Simulation summary

crystal  space group  functional  modulus of rigidity (G) [GPa]  Young's modulus E [GPa]
TaScB₄  Immm  r2SCAN  257  580
double perovskite MoMnSr₂O₆  P2₁/c  r2SCAN+U  63  164
LaCa₃Si₈  P4̄m2  r2SCAN  45  111
AlW₂Si₃  P4mm  PBEsol  155  375
RhCaSr₂  Cmcm  LDA  14  34
Ir₃Zr₂Hf  Immm  r2SCAN  79  210
Ga₁₁ZnCo₄  P2/m  PBEsol  68  172
Ti₈CN₇  Fm3̄m  r2SCAN  202  494
Fe₃CaO₅  Cmcm  r2SCAN+U  80  208
SrNi2Ge  P63/mmc  r2SCAN  36  94
ordered MgSe₀.₅S₀.₅  P4̄m2  r2SCAN+rVV10  19  51
MgNa₃HP₂O₈  P1̄  r2SCAN+rVV10  48  121